Calculated properties

(110) ordered Ba₀.₈Sr₀.₂Au surface (P4/mmm), film thickness 11.0 Å
functional: vdW-DF3-opt2
WF: 2.80 eV

(100) Ga1 Pt2 Si1 Y1 surface (P4/nmm), film thickness 4.1 Å
functional: r2SCAN
average nearest-neighbor distance: 2.486 angstrom
film thickness (nucleus to nucleus): 2.752 angstrom
shortest interatomic contact: 2.348 angstrom

(100) Cl6 Mg1 Mn1 Rb1 surface (C2), film thickness 13.0 Å
functional: r²SCAN+rVV10
surface energy per unit area: 0.24 J m⁻²

ordered Hf₀.₅Ti₁.₅SiC₃ (P3m1), point defect Si_Ti[0] (site 3 of 3), supercell of 48 atoms
functional: HSE06
computed largest eigenvalue gap in the neighborhood of the Fermi level: 1.620 eV
computed energy separation between the highest filled and lowest empty states: 1.620 eV

(100) Ag3 Mn1 Se4 surface (I4̄2m), film thickness 11.7 Å
functional: HSE06
remark: doubtful: this k-mesh is coarse for a metal
WF: 5.91 eV

Nb2Te3 (P21/m)
functional: r2SCAN
length of lattice vector a: 7.177 angstrom
cell parameter along the b axis: 3.684 angstrom
lattice parameter c: 9.934 angstrom

As1 La8 S3 Se4 (R3̄m), point defect V_La[0] (next to 3 S and 3 Se), 32-site supercell, all Δμ = 0 relative to the elemental phases
functional: PBEsol
remark: doubtful
formation energy: 2.74 eV

Mo3 Se7 Te1 Ti1 (P1), point defect Oᵢ[0], supercell of 24 atoms
functional: rVV10
remark: doubtful: the average over energy may be far from the value at the Fermi level itself, and can even change the other way
average DOS within approximately ±0.4 eV of the Fermi level: 0.209 states/eV per atom

(101̄0) Co1 Ge1 Mn1 surface (P6₃/mmc), film thickness 10.4 Å
functional: PBEsol
surface energy per unit area: 2.17 J m⁻²

Ge3 Mg4 Sr1 (P4/mmm), point defect V_Ge[0] (8-fold site), supercell of 32 atoms
functional: r2SCAN
average outward relaxation of the first-neighbor shell around the defect: -0.044 angstrom
maximum host-atom displacement: 0.045 angstrom

Ba1 La1 O8 Ru1 Sr2 Zn1 (Amm2)
functional: PBEsol
maximum atom-resolved spin moment: 1.406 μB
hole effective mass m_h* harmonically averaged over directions: 2.936 m_e

FeSeS (P2/m)
functional: PBEsol
atomic volume: 14.6 Å³/atom

(100) H4 K2 Mg1 surface (I4/mmm), film thickness 10.0 Å
functional: HSE12s
computed E_g: 3.36 eV

Al1 Cr1 Se3 (Cmc2₁)
functional: r²SCAN+rVV10
length of lattice vector a: 3.772 angstrom
cell parameter along the b axis: 19.37 angstrom
lattice parameter c: 6.139 angstrom
mass density: 4.679 g/cm3
average nearest-neighbor distance: 2.403 angstrom
mean spacing of neighbouring layers: 9.684 angstrom

Au3 C6 K1 N6 Ni1 (P312), point defect V_C[0], 34-site supercell, all Δμ = 0 relative to the elemental phases
functional: PET-OMat-S (machine-learned potential)
formation energy: 3.16 eV

BaAu2InSn (P4/nmm)
functional: WC
remark: doubtful: it includes the strain energy of another functional's geometry
heat of formation: -0.57 eV atom⁻¹